First-principles data

compound; system; method; remark; ¹⁷O quadrupole coupling constant (C_Q) [MHz]; quadrupole asymmetry parameter η
InGaZnO4 (amorphous, low density, 4.75 g/cm³); "O atom (bonded to 1 In, 1 Ga and 1 Zn; 2.69 Å from the defect) at interstitial H (charge -1; as a hydroxyl; nearest metals Ga at 2.4 Å, In at 2.5 Å, In at 2.6 Å, In at 2.8 Å and Ga at 3.0 Å)"; r2SCAN; "such values missed their lab check; a learned potential made the glass; it may ionize in a larger cell; metals trap two of the electrons, and in HSE06 such forms are almost never as stable as charge +1; the sign means little, as η is near 1"; -5.22; 1